We ran r2SCAN on the (011) surface of orthorhombic Ag₂GeInSr (space group Imm2) (top layer Ag, then Ag and Ge) and found that its electron work function is 4.01 eV.